{"compound": "Si-I", "system": "interstitial boron atom (B_i), net spin 0 μB at charge +1 and 1 μB at charge 0", "method": "r²SCAN", "remark": "one charge is never the lowest (negative U)", "generalized coordinate change ΔQ, charge states +1/0 [amu^½ Å]": 4.77, "peak atomic displacement for the +1/0 charge-state pair [Å]": 0.58}
{"compound": "monoclinic HfO2", "system": "complex formed by an interstitial hydrogen atom and fluorine on the oxygen site (H_i–F_O), on the O site with 4 Hf neighbours at a mean 2.20 Å, net spin 1 μB at charge -1 and 0 μB at charge -2, in a metastable form at charge -1", "method": "HISS", "remark": "it has rearranged away from the named sites; one charge is never the lowest (negative U)", "generalized coordinate change ΔQ, charge states -1/-2 [amu^½ Å]": 2.98, "peak atomic displacement for the -1/-2 charge-state pair [Å]": 0.22}
{"compound": "beta-Si3N4", "system": "interstitial rhodium atom (Rh_i), net spin 1 μB at charge +2 and 2 μB at charge +1", "method": "DD-r2SCAN", "generalized coordinate change ΔQ, charge states +2/+1 [amu^½ Å]": 1.55, "peak atomic displacement for the +2/+1 charge-state pair [Å]": 0.17}